| compound | symmetry | functional | magnetic moment [μB/atom] |
|---|---|---|---|
| BaMgP₂Zn | #156 | r2SCANh | 0.00 |